Computed values

Bi on Ru's site in amorphous Ru70Ta30, mean over sites by RPBE on r²SCAN geometries (remark: not checked against measurements; a learned potential made the glass; only 1 site gave a value; sites were chosen for an easy hop of the host's atom) -> defect-pair binding energy with a neighbouring V_Ru (positive: attractive, negative: repulsive) 0.76 eV, energy barrier for hopping into an adjacent Ru vacancy 0.30 eV
Ga-Zn-O in the amorphous phase (Ga:Zn at. ratio 1:5), Zn atom (bonded to 4 O; 2.07 Å from the defect) at an O vacancy (charge +2; the missing O was bonded to 1 Ga and 3 Zn; nearest metals Zn at 1.8 Å, Zn at 2.1 Å, Zn at 2.3 Å, Ga at 2.5 Å and Zn at 3.2 Å) by LAK on r²SCAN geometries (remark: such values missed their lab check; a learned potential made the glass) -> ⁶⁷Zn quadrupolar coupling constant C_Q 35.6 MHz
baddeleyite (zirconium(IV) oxide), Y_{Zr}–Y_{Zr} center, defect charge -1, electron spin 1/2, point symmetry ~C1 by HSE06 hybrid DFT (remark: this charge is never the stable one) -> total oxygen spin population 1.03 electrons, total yttrium spin population -0.01 electrons, total zirconium spin population -0.02 electrons
exit-channel complex of the gas-phase reaction Cu(acac)2 + SiCl4 → Cu(acac)Cl + SiCl3OC(CH3)(CHC(CH3)(O)), doublet; acac: acetylacetonate by ωB97X-D3(BJ) -> Si-O internuclear distance for the bond formed in going from reactants to products 1.70 Å, MBO(Si–O) for the bond formed during the reaction 1.74
Co monomer on Ta(110) with a quarter of the first-layer atoms replaced by Ag by transition-state theory on PBEsol with r²SCAN+rVV10's prefactor (remark: not checked against measurements; functionals disagree on its spin; the added element's arrangement is assumed; the prefactor is assumed, and may be tenfold off) -> rate constant kex(25 °C) per path for exchange with a surface atom 0.059 s⁻¹, rate constant kex(100 °C) per path for exchange with a surface atom 33 s⁻¹, rate constant kex(250 °C) per path for exchange with a surface atom 46000 s⁻¹, rate constant kex(400 °C) per path for exchange with a surface atom 2.5e+06 s⁻¹
Ga-Zn-O in the amorphous phase (Ga:Zn at. ratio 2:1), O atom (bonded to 2 Ga and 2 Zn; 3.04 Å from the defect) at an O vacancy (charge 0; the missing O was bonded to 3 Ga; nearest metals Ga at 1.5 Å, Ga at 1.9 Å, Ga at 2.2 Å, Ga at 3.1 Å and Zn at 3.4 Å) by r2SCAN meta-GGA (remark: such values missed their lab check; a learned potential made the glass; includes a lasting rearrangement of the glass) -> ¹⁷O quadrupolar coupling constant C_Q 3.50 MHz, EFG asymmetry parameter η 0.28
hexagonal Ti5Si3 (pentatitanium trisilicide) in P63/mcm, point defect Fe_{Ti}, lowest-energy inequivalent site by PBEsol on r²SCAN geometries -> magnetic moment on the Fe atom 0.4 μB
orthorhombic Mo2C (molybdenum hemicarbide) in Pbcn, boron hopping between interstitial positions by r2SCAN meta-GGA (remark: not checked against measurements) -> diffusion barrier in the (010) plane without zero-point correction 2.54 eV, ZPE-corrected diffusion barrier in the (010) plane 2.53 eV
orthorhombic ZrSi2 (zirconium disilicide) in Cmcm, point defect Rh_{Zr} by PBEsol on r²SCAN geometries (remark: not checked against measurements) -> heat of solution of rhodium (references: bulk Rh and bulk Zr) 2.23 eV
gaseous AsCl2(NiPr2)⁺, doublet, cation of: dichloro(diisopropylamino)arsine by ωB97X-D3(BJ) (remark: the ion is at best metastable) -> vibrational zero-point energy 5.418 eV
gas-phase dissociative ionization e⁻ + PdH(hfac) → PdH⁺ + hfac + 2 e⁻, hfac: hexafluoroacetylacetonato by ωB97M-V//ωB97X-D3(BJ) (remark: not checked against measurements) -> thermodynamic threshold energy at 0 K 11.26 eV
hydroxylated (101) face of α-cristobalite SiO2 with 4.9 OH nm⁻² present as single silanols, band of the torsion of OH bonded to Si (one mode per cell) at the reacting site after the step O-SiMe3* + HfCl4 → O-HfCl3* + SiMe3Cl (earlier: SiMe3(NMe2) binds at O-H and loses NMe2 as HNMe2), lateral cell size 1.6 nm² by GGA-PBEsol (remark: not checked against measurements; the product may have lower forms; rough, from few k-points) -> integrated IR absorption intensity per cell, summed over both in-plane polarisations 110 km/mol
Si at the Σ5 [001] symmetric tilt grain boundary with (210) boundary plane in fcc Al, sitting substitutionally on Al positions, solute excess counted as 1.12 solute atoms per nm² by PBEsol + Landauer transport (remark: the same calculation in r2SCAN missed its lab check on pure metals' clean boundaries; may not be converged) -> ΔγGB (specific resistance change from the clean GB) -0.002 fΩ m², Sharvin-corrected specific resistance 0.384 fΩ m², R̄ 36.5 %, Landauer conductance divided by cross-sectional area 0.9489 ×10¹⁵ S/m²
orthorhombic Hf0.5Zr0.5O2(100) on amorphous SiO2, Hf atom (bonded to 6 O at 2.06 to 2.30 Å; 2.1 Å from the defect's centre; 4.0 Å into the orthorhombic Hf0.5Zr0.5O2 from the interface) at an O vacancy (charge -2; 4.5 Å into the orthorhombic Hf0.5Zr0.5O2 from the interface) in a stack by HSE06 hybrid DFT (remark: one small model of the interface; the alloy is an ordered stand-in) -> q_Hf (IAO, ground state) 1.30 e
polar orthorhombic (Pca21) Hf0.5Zr0.5O2 with Ga on 12.5% of the cation sites and compensating vacancies on 3.12% of the O sites, (111) layer under equibiaxial strain of 0%, one Hf14Zr14Ga4O62 special quasi-random cell, domain-wall-free polarization reversal through the tetragonal phase by HSE06 on r²SCAN+rVV10 geometries (remark: not checked against measurements; the tetragonal structure is distorted; the reversed state isn't stable) -> Eb to reach the tetragonal phase 12.8 meV per formula unit
gaseous PO2(OH), name: hydroxodioxophosphorus by binary-encounter-Bethe (BEB) theory on Hartree-Fock orbitals with an ωB97M-V threshold (remark: this method missed its lab check) -> maximum total electron ionization cross section σ_max 6.37 Å²
HfZrO4 (hafnium zirconate) in Pc, Al_{Zr}–Ti_{Hf} center, polar orthorhombic phase, Hf and Zr in alternate (001) planes, charge -1, atom: Ti with 7 O at 1.89 to 2.62 Å, part of the defect by HSE06 ΔSCF on r²SCAN geometries (remark: such values missed their lab check, which had only other elements) -> Ti 2p binding energy minus that of titanium substituting for hafnium in charge state 0 -0.41 eV
amorphous 1:3:6 indium-gallium-zinc oxide, O atom (bonded to 1 In, 2 Ga and 1 Zn at 1.90 to 2.24 Å), quenched sample no. 5, free of defects by LAK on r²SCAN geometries (remark: such values missed their lab check; a learned potential made the glass) -> ¹⁷O quadrupolar coupling constant C_Q 1.74 MHz
cubic FeAl (iron monoaluminide) in Pm-3m, (111) surface, topmost Fe atom on the Fe-terminated side of a relaxed 16.4 Å thick (1×1) slab, other side Al-terminated, cleaved between planes 0.82 Å apart by r2SCAN meta-GGA (remark: a lower, probably false magnetic state was set aside) -> outward displacement from the ideal bulk position -0.26 Å, lateral atomic relaxation from the bulk-truncated position 0.00 Å, Bader charge -1.21 e, minimum Fe-Al distance 2.292 Å
N_O with added F near the a-SiO2/a-InGaZnO4 interface, distance from interface 1 into the amorphous InGaZnO4: 6.5 Å by TASK (remark: one site in one model; one charge is only metastable; includes a wider rearrangement of the stack; an unsure charge correction; the same calculation in HSE06 missed its lab check) -> ε(+5/+4) − E_VBM, a-InGaZnO4 -2.93 eV
wurtzite aluminium nitride, Ti_{Al}–H_{i} center, M_tot = 1 μ_B at q = +1, M_tot = 0 μ_B at q = 0, metastable state at q = +1 by HISS (remark: one charge is never the lowest (negative U); such values missed their lab check) -> PL FWHM (0 K, electron capture, initial charge +1) 0.82 eV
Ti diffusion along the Σ3 (110) twist grain boundary in bcc Mo by GGA-PBEsol (remark: the same calculation in r2SCAN missed its lab check) -> relative stability of substitutional Ti (energy above the lowest-energy Ti state there) 0.00 eV, energy of the Ti_Mo–V_Mo pair relative to the most stable Ti state there 2.67 eV
Ag(111)-supported Mg5 cluster, minimum-energy surface-parallel geometry by r²SCAN+rVV10 -> shortest Mg-Mg bond length in the cluster 3.08 Å, closest contact with a surface Ag atom 2.66 Å, net Bader charge of the cluster 4.35 e, sum of the Hirshfeld spin moments of the cluster atoms 0.0 μB, cluster–support adhesion energy, E_adh (gas-phase cluster fixed in the adsorbed geometry as reference, positive for binding) 7.21 eV
zinc-blende ZnS(110) with one H2S per top-layer Zn, one third dissociated into SH and H, etch step *Zn + *SH + HF(g) + HF(g) → *Zn-F + HF(g) + H2S(g) (HF turning SH into H2S, with a second HF as the proton's relay), lateral cell area of 1.22 nm² by rev-vdW-DF2//r²SCAN+rVV10 (remark: not checked against measurements; other bonds change too; the reference surface relaxed to a lower form) -> reaction energy from the separated reactants to the separated products 0.89 eV